First-principles data

- CuPS (Imm2, no. 44): HSEsol formation energy from the elements -0.30 eV atom⁻¹